one Ag atom on suspended graphene with a V2 defect whose 4 dangling-bond atoms are exchanged alternately for N and O by RPBE on r²SCAN+rVV10 geometries (remark: the same calculation in r2SCAN+rVV10 missed its lab check) => binding energy at the most stable site, relative to the free atom (positive = bound) 0.23 eV, energy of the transition state for crossing the sheet, with the free atom as zero 1.26 eV, ΔE at the most stable site, relative to an adatom on the defect-free sheet -0.47 eV, energy change from an adatom on the pristine sheet to the transition state for crossing the sheet 1.02 eV
O interstitial in amorphous In-Ga-Zn-O (In:Ga:Zn = 2:3:1), at a site where it rests at charge 0 as a peroxide ion, with O bonded to Ga at 1.95 Å, In at 2.11 Å, and O bonded to Ga at 2.09 Å, In at 2.17 Å, In at 2.27 Å, Fermi level at the conduction band minimum, against ½O2 by HISS (remark: a learned potential made the glass; not checked against measurements, and a related check on crystals missed; a single hole may be bound too weakly; one site in one model; a lower form of another sort isn't counted) => charged-state formation energy (q = -1) 0.13 eV